Calculated properties

Within PBEsol, the band of the antisymmetric Ge-H stretch of GeH3 bonded to Ge (2 modes per cell) at the reacting site after the step GeH4(g) → GeH3* + H* (at the two atoms of one dimer (bare Ge and bare Ge)) on otherwise hydrogen-saturated 2×1 silicon (001) surface (supercell cross-section 2.4 nm²) (remark: the product may have lower forms) is found to have a mean harmonic wavenumber weighted by IR intensity of 2087 cm^-1.